DFT (r2SCAN) gives CePdAl in P$\bar{6}$2m, no. 189 (remark: the magnetic order is undecided) a magnetic moment per atom of 0.4 μB/atom.